Simulation summary

| Formula | Symmetry | System | Theory | Remark | Result |
|---|---|---|---|---|---|
| Ag$_2$BaIn$_4$Pd | R-3m, No. 166 | (10-10)-oriented surface, 6.7 Å thick film | DFT (r2SCAN) | - | average nearest-neighbor distance 2.871 Å; vertical distance between the film's topmost and bottommost nuclei 6.593 Å; shortest interatomic distance 2.635 Å |
| AlGe$_4$La$_2$Zn$_3$ | C222, No. 21 | silicon incorporated on the germanium sublattice (site 1 of 3), 1 of 12 replaced | DFT (LDA) | doubtful: it includes the strain energy of another functional's geometry | substitution energy E$_{sub}$ 0.19 eV |
| C$_4$MoTa$_4$V | P-1, No. 2 | neutral tantalum vacancy defect (site 1 of 2), relative to the pure elements, supercell of 30 atoms | BEEF-vdW | doubtful: it includes the strain energy of another functional's geometry | defect formation energy 3.52 eV |
| C$_6$MoSi$_5$ | P3m1, No. 156 | neutral silicon vacancy defect (site 4 of 5), relative to the pure elements, supercell of 48 atoms | DFT-PBEsol | - | defect formation energy 6.87 eV |
| SrMg6In6 | C2/m | neutral Mg vacancy (site 2 of 3), 26-atom cell | hybrid DFT (HSE06) | - | density of states within about 0.4 eV of the Fermi energy 0.374 states/eV per atom |
| CaGePt | P-62m, No. 189 | (10-10)-oriented surface, 12.1 Å thick film | hybrid DFT (HSE06) | - | theoretical band gap 0.00 eV |
| Pd5Cu3 | Cmmm | neutral Pd vacancy (site 3 of 3), 32-atom cell, Pd-rich | DFT (r2SCAN) | - | defect formation energy 1.33 eV |
| BaSnNb2O8 | C2/m | - | DFT-PBEsol | - | Debye temperature from elastic constants 290.9 K |